Simulation summary

With r2SCAN+rVV10, we obtain for the band of the antisymmetric deformation of CH3 bonded to Si (6 modes per cell) at the reacting site after the step SiMe3Cl → SiMe3* + Cl* on clean p(2×2)-reconstructed Si(100) surface with asymmetric dimers (1.2 nm² surface cell) (remark: not checked against measurements; this method's intensities are noisy on Si and Ge, and weak ones by twofold or more; the product may have lower forms) an infrared intensity per cell for polarization perpendicular to the surface of 2.9 km/mol. Calculations on the band of the Si-O stretch of OH bonded to Si (mixed with the motion of the slab's own bonds; bend of OH bonded to Si; the lower in wavenumber of 2 such; 3 modes per cell) at the reacting site after the step O-H* + HfCl4 → O-HfCl3* + HCl on amorphous SiO2 surface with 4.1 OH groups per nm² (1.5 nm² surface cell) with r2SCAN+rVV10 (remark: not checked against measurements; one small patch, and a learned potential made the glass; the product may have lower forms) yield an infrared intensity per cell for polarization perpendicular to the surface of 65 km/mol.